{"formula": "intermetallic VCu4Ru4", "sg": "I4/mmm, No. 139", "xc": "MACE-MPA-0 (machine-learned potential)", "C44 [GPa]": 109.3, "frequency of the highest optical mode at Γ in the computed cell [cm^-1]": 193.9, "ν_H": 0.353, "longitudinal sound velocity v_l (polycrystalline) [km s⁻¹]": 5.329, "polycrystalline shear wave velocity [km s⁻¹]": 2.537, "Debye temperature derived from elastic moduli [K]": 362.2}
{"formula": "SrCa2Cr3Ni3P6", "sg": "F222, No. 22", "xc": "DFT-r2SCAN", "average distance from Ca to its 22 nearest neighbors [angstrom]": 3.440}
{"formula": "intermetallic Zr3MoRh2", "sg": "P4/mmm, No. 123", "case": "neutral vacancy on the Rh sublattice, 24-atom cell", "xc": "DFT-HSE06", "DOS within ~0.4 eV of E_F [states/eV per atom]": 0.600}
{"formula": "intermetallic WNi3Ru", "sg": "Cm, No. 8", "xc": "DFT-PBEsol", "formation energy per atom [eV/atom]": -0.02}
{"formula": "(11-20)-oriented AlBAs2 surface", "sg": "R3m, No. 160", "case": "7.3 Å film", "xc": "DFT-HSE06", "calculated energy gap [eV]": 1.44}
{"formula": "trigonal Se", "sg": "P3_121, No. 152", "case": "substitutional Mn atom, 11.1% Mn", "xc": "r2SCAN+rVV10", "cell spin magnetic moment [Bohr magnetons]": 3, "largest atomic spin magnetic moment [Bohr magnetons]": 3.257}
{"formula": "intermetallic TaMoRh8", "sg": "Cmmm, No. 65", "xc": "DFT-r2SCAN", "bulk elastic modulus [GPa]": 269}
{"formula": "RbBS3", "sg": "P2_1/c, No. 14", "case": "Ba replacing Rb, 1 in 8", "xc": "DFT-r2SCAN", "cell spin magnetic moment [Bohr magnetons]": 1, "largest atomic spin magnetic moment [Bohr magnetons]": 0.270}